{"formula": "RuAu", "sg": "Fddd, orthorhombic", "xc": "PBEsol+DMFT", "largest persistent d-electron local moment in the paramagnet [μB]": 0.271, "max. d-shell μ_inst [μB]": 1.610, "quasiparticle mass enhancement": 1.296}